Simulation summary

PBE run on HfSnO4 (C2/m), (100) surface, 10.5 Å film finished: ionization energy = 5.97 eV
HSE06@PBE run on ordered In0.25Ga0.75Se (P2_1/m), nanosheet, number of layers: 2 finished: ionization energy = 5.97 eV